compound; symmetry; method; remark; undoped electrical conductivity over relaxation time along the a axis at 600 K [×10¹⁸ per Ω m s]; undoped electrical conductivity over relaxation time along the a axis at 900 K [×10¹⁸ per Ω m s]; ratio of b-axis electrical conductivity to relaxation time at 600 K without doping [×10¹⁸ per Ω m s]; ratio of b-axis electrical conductivity to relaxation time at 900 K without doping [×10¹⁸ per Ω m s]; intrinsic σ/τ along c at 600 K [×10¹⁸ per Ω m s]; intrinsic σ/τ along c at 900 K [×10¹⁸ per Ω m s]
Ba₂ZnAs₂; No. 72; r2SCAN + spin-orbit coupling; The undoped crystal's own electrons and holes change the coefficient by 10 μV/K or more up to 10¹⁹ per cm³ at 900 K, and the second set's often at heavier doping and lower temperature too. Those values hang on the gap, and on giving electrons and holes the same relaxation time. r2SCAN usually makes a gap too narrow. HSE06 gives these bands a gap of 1.11 eV; 0.0011; 0.039; 0.0015; 0.050; 0.0035; 0.10